Simulation summary

hexagonal LiMgB4 [P6/mmm, #191]
functional: r2SCAN meta-GGA
net moment: 0.00 μB per atom